Computed values

When Ag2 H1 I1 Se1 in P21/m (using the K2HSeI cell parameters) is calculated with r2SCAN, the ⟨dNN⟩ is 2.195 angstrom and the mean first-shell distance at the Ag site is 2.881 angstrom.
We ran r2SCAN on Fe1 Ga1 In1 Mn1 in Pmmm (-3% (010) biaxial strain, out-of-plane dimension fixed) and found that its ⟨dNN⟩ is 2.697 angstrom, its minimum distance from In to its nearest neighbors is 2.697 angstrom and its longest center-to-vertex distance in the In coordination polyhedron is 2.780 angstrom.
When Nb1 Pt1 Ru2 in P4/mmm ([100]–[001] shear strain: +1.12%) is calculated with r2SCAN, the ⟨dNN⟩ is 2.730 angstrom, the minimum distance from Ru to its nearest neighbors is 2.730 angstrom and the longest center-to-vertex distance in the Ru coordination polyhedron is 2.771 angstrom.
When Ni2 P2 Sm1 in Fmmm (+3% (001) biaxial strain, out-of-plane dimension fixed) is calculated with PBEsol, the ⟨dNN⟩ is 2.449 angstrom, the minimum distance from Ni to its nearest neighbors is 2.295 angstrom and the longest center-to-vertex distance in the Ni coordination polyhedron is 2.295 angstrom.
When O4 Pb1 Si1 in C2221 (using the SnSiO4 cell parameters) is calculated with r2SCAN, the ⟨dNN⟩ is 1.704 angstrom and the average distance from the Pb site to its 4 nearest neighbors is 2.059 angstrom.
When Ba1 Sn3 Te4 in Cmmm (using the BaPb3Te4 cell parameters) is calculated with r2SCAN, the ⟨dNN⟩ is 3.281 angstrom and the average distance from the Sn site to its 6 nearest neighbors is 3.302 angstrom.
We ran r2SCAN on ordered MgHf0.5Ti0.5O3 in R3 (uniaxial [0001] strain of +1.5%, laterally clamped) and found that its ⟨dNN⟩ is 1.968 angstrom, its minimum distance from Hf to its nearest neighbors is 2.000 angstrom and its longest center-to-vertex distance in the Hf coordination polyhedron is 2.207 angstrom.
When SrBi2O4 in C2/m (on the lattice of CaBi2O4) is calculated with r2SCAN, the ⟨dNN⟩ is 2.202 angstrom and the average distance from the Sr site to its 6 nearest neighbors is 2.448 angstrom.
We ran r2SCAN on half-Heusler HfPtGe in F-43m (+2.4% (111) biaxial strain, out-of-plane dimension fixed) and found that its ⟨dNN⟩ is 2.665 angstrom, its minimum distance from Ge to its nearest neighbors is 2.661 angstrom and its longest center-to-vertex distance in the Ge coordination polyhedron is 2.708 angstrom.
We ran r2SCAN on CsAcSe2 in P63/mmc (on the lattice of CsAcS2) and found that its ⟨dNN⟩ is 3.187 angstrom and its average distance from the Se site to its 3 nearest neighbors is 3.077 angstrom.
When Co4P4SeS3 in R3 (+2.4% biaxial strain in the (10-10) plane, other dimensions held) is calculated with r2SCAN, the ⟨dNN⟩ is 2.217 angstrom, the minimum distance from Co to its nearest neighbors is 2.229 angstrom and the longest center-to-vertex distance in the Co coordination polyhedron is 2.373 angstrom.
When Zn4SeSPo2 in I-4 (+3% uniaxial strain along [110], other dimensions held) is calculated with HSE06, the ⟨dNN⟩ is 2.503 angstrom, the minimum distance from Zn to its nearest neighbors is 2.401 angstrom and the longest center-to-vertex distance in the Zn coordination polyhedron is 2.785 angstrom.
When Ag1 Cu1 Ge1 Hg1 Se4 in I-4 (+1% (100) biaxial strain, out-of-plane dimension fixed) is calculated with r2SCAN, the ⟨dNN⟩ is 2.483 angstrom, the minimum distance from Ag to its nearest neighbors is 2.645 angstrom and the longest center-to-vertex distance in the Ag coordination polyhedron is 2.646 angstrom.
We ran PBEsol on scheelite-type AgTcO4 in I41/a (remark: doubtful: the pseudopotential, basis or grid may have caused an error) and found that its ⟨dNN⟩ is 1.844 angstrom, its a-axis length is 5.258 angstrom and its average distance from the Tc site to its 4 nearest neighbors is 1.726 angstrom. Measurements on it find a = 5.319, c = 11.875 Å (scheelite, X-ray diffraction).
We ran HSE06 on ordered CuGaSe1.5Te0.5 in C2 ([100]–[010] shear strain: +3.6%) and found that its ⟨dNN⟩ is 2.450 angstrom, its minimum distance from Ga to its nearest neighbors is 2.424 angstrom and its longest center-to-vertex distance in the Ga coordination polyhedron is 2.608 angstrom.
When Ni2 Si2 V1 in I4/mmm (using the TaNi2Si2 cell parameters) is calculated with r2SCAN, the ⟨dNN⟩ is 2.344 angstrom and the average distance from the V site to its 16 nearest neighbors is 2.910 angstrom.